At the r2SCAN+rVV10 level, Rb<sub>3</sub>SmTb<sub>2</sub>Te<sub>6</sub> (space group C2/m) shows an energy offset between the first and second valence bands of 0.00 eV. At the r2SCAN level, LuBiCd<sub>2</sub>O<sub>6</sub> (space group R-3) shows an energy offset between the first and second valence bands of 0.00 eV.